Within LAK, Hf4S3Se7Sn (P3m1, No. 156) (remark: doubtful: it includes the strain energy of another functional's geometry) is found to have a ΔEf of -1.33 eV per atom.
Within PET-MAD-S 1.6 (machine-learned potential), Cd5ZnSSe5 (P3m1) is found to have a ΔEf of -0.76 eV per atom.
Mg3STe4Zn2 (R3m, No. 160) was studied in DFT-HSE06, where its ΔEf equals -0.87 eV per atom.
CoCrCuIn (P4/nmm, No. 129) was studied in DFT-r2SCAN (remark: doubtful: it includes the strain energy of another functional's geometry), where its ΔEf equals 0.15 eV per atom.
MgSn2Te4Zn (Pmm2, No. 25) was studied in DFT-PBEsol, where its ΔEf equals -0.24 eV per atom.
Within DFT-r2SCAN, AlTi2NbN4 (R3m) is found to have a ΔEf of -1.62 eV per atom.
Within r2SCAN+rVV10, NiVO4 (C2/m) (remark: doubtful: it includes the strain energy of another functional's geometry) is found to have a ΔEf of -1.89 eV per atom.
Mo3Co2Ni (P-6m2) was studied in DFT-r2SCAN, where its ΔEf equals 0.30 eV per atom.
C12H18Cd2Cl4N6Se2 (P-1, No. 2) was studied in vdW-DF3-opt2 (remark: doubtful: it includes the strain energy of another functional's geometry), where its ΔEf equals -0.23 eV per atom.
Within DFT (LDA), HfCuSn (P-62m) (remark: doubtful: it includes the strain energy of another functional's geometry) is found to have a ΔEf of -0.22 eV per atom.
Within SevenNet-0 (machine-learned potential), Cl5Cs2Rh (P4/mmm, No. 123) is found to have a ΔEf of -1.45 eV per atom.
Within MACE-MPA-0 (machine-learned potential), AgAl2Pd6 (Fmmm, No. 69) is found to have a ΔEf of -0.54 eV per atom.